First-principles data

When initially bare Si0.5Ge0.5(100), with buckled dimers (p(2×2)), after adsorbing 9.8 Cl per nm² (1.23 nm² cell) is calculated with r2SCAN+rVV10 (remark: a rebuilt layer, which a real surface needn't reach; one random arrangement of the alloy; this method missed its lab check on level shifts), the vacuum potential energy step change from the unmodified surface, relative to the deep-slab potential is 0.32 eV.
When the (10-10) face of beta-Si3N4, initially unpassivated, after 2.3 N per square nanometer are each substituted with 3 Cl (simulation cell with a 1.32 nm² cross-section parallel to the surface) is calculated with HSE06//r2SCAN+rVV10 (remark: a rebuilt layer, which a real surface needn't reach), the vacuum potential energy step change from the unmodified surface, relative to the deep-slab potential is 0.18 eV.
When a structurally rearranged, initially clean (001) face of monoclinic ZrO2 with 5.6 oxygen atoms per square nanometer each replaced by 2 Br (simulation cell with a 1.07 nm² cross-section parallel to the surface) is calculated with HSE06//r2SCAN+rVV10 (remark: a rebuilt layer, which a real surface needn't reach), the vacuum potential energy step change from the unmodified surface, relative to the deep-slab potential is 0.70 eV.
We ran HSE06//r2SCAN+rVV10 on the TiO2-terminated (001) surface of tetragonal SrTiO3, bare before adsorbing 2.5 HF per nm² (simulation cell with a 1.21 nm² cross-section parallel to the surface) (remark: a rebuilt layer, which a real surface needn't reach) and found that its vacuum potential energy step change from the unmodified surface, relative to the deep-slab potential is 0.71 eV.
We ran HSE06//r2SCAN+rVV10 on partially Br-exchanged AlN(10-10) (6.5 OH per nm² replaced by Br), originally with one OH on each top Al and one H on each top N (simulation cell with a 0.93 nm² cross-section parallel to the surface) (remark: the starting surface has a lower form) and found that its vacuum potential energy step change from the unmodified surface, relative to the deep-slab potential is 1.43 eV.
When initially bare α-Al2O3(1-102), after adsorbing 8.2 HF per nm² (1.22 nm² cell) is calculated with HSE06//r2SCAN+rVV10, the vacuum potential energy step change from the unmodified surface, relative to the deep-slab potential is 2.64 eV.
We ran HSE06//r2SCAN+rVV10 on O adsorbed at 1.6 per nm² on Ge(100)-(2×1) with one Cl terminating each dimer atom (simulation cell with a 1.28 nm² cross-section parallel to the surface) (remark: a rebuilt layer, which a real surface needn't reach; r2SCAN+rVV10 missed its lab check on level shifts) and found that its vacuum potential energy step change from the unmodified surface, relative to the deep-slab potential is 0.13 eV.
When initially clean In0.5Ga0.5As(110) after adsorption of 5.5 Cl atoms per nm² (simulation cell with a 1.46 nm² cross-section parallel to the surface) is calculated with RPBE//r2SCAN+rVV10 (remark: a rebuilt layer, which a real surface needn't reach; r2SCAN+rVV10 missed its lab check on level shifts; the alloy is an ordered stand-in), the vacuum potential energy step change from the unmodified surface, relative to the deep-slab potential is 1.63 eV.
When the GaN(0001) surface precovered with 3/4 ML NH2 and 1/4 ML NH3 atop Ga, with 7.6 HCl per nm² then adsorbed (simulation cell with a 1.05 nm² cross-section parallel to the surface) is calculated with rev-vdW-DF2//r2SCAN+rVV10 (remark: a rebuilt layer, which a real surface needn't reach; the polar slab has an unscreened field), the vacuum potential energy step change from the unmodified surface, relative to the deep-slab potential is 0.50 eV.
When fluorinated rutile GeO2(110), with 5.6 terminal F and 5.6 bridging F per nm², after adsorbing 0.9 HF per nm² (1.07 nm² cell) is calculated with RPBE//r2SCAN+rVV10 (remark: sensitive to the slab's thickness), the vacuum potential energy step change from the unmodified surface, relative to the deep-slab potential is 0.21 eV.
We ran HSE06//r2SCAN+rVV10 on diamond(100)-(2×1), with one H on each dimer atom, after replacing 1.0 H per nm² by F (simulation cell with a 1.01 nm² cross-section parallel to the surface) (remark: r2SCAN+rVV10 missed its lab check on level shifts) and found that its vacuum potential energy step change from the unmodified surface, relative to the deep-slab potential is 0.32 eV.
We ran HSE06//r2SCAN+rVV10 on initially bare α-quartz SiO2(0001), closed by siloxane bridges, after replacing 7.0 O per nm² by S (simulation cell with a 1.44 nm² cross-section parallel to the surface) and found that its vacuum potential energy step change from the unmodified surface, relative to the deep-slab potential is -0.04 eV.
When initially clean amorphous InGaZnO4 with 3.4 O atoms per nm² each replaced by 2 F (simulation cell with a 1.16 nm² cross-section parallel to the surface) is calculated with HSE06//r2SCAN+rVV10 (remark: a rebuilt layer, which a real surface needn't reach; one patch of a glass that a learned potential made), the vacuum potential energy step change from the unmodified surface, relative to the deep-slab potential is 0.69 eV.
When 4H polytype SiC(11-20), adsorbed Cl coverage 1.9 nm⁻² on the initially clean surface (simulation cell with a 1.07 nm² cross-section parallel to the surface) is calculated with r2SCAN+rVV10 (remark: this method missed its lab check on level shifts), the vacuum potential energy step change from the unmodified surface, relative to the deep-slab potential is 0.25 eV.
When Si(111), each top Si atom capped by one F, after adsorption of 10.4 F nm⁻² (simulation cell with a 1.15 nm² cross-section parallel to the surface) is calculated with RPBE//r2SCAN+rVV10 (remark: a rebuilt layer, which a real surface needn't reach; r2SCAN+rVV10 missed its lab check on level shifts), the vacuum potential energy step change from the unmodified surface, relative to the deep-slab potential is -0.32 eV.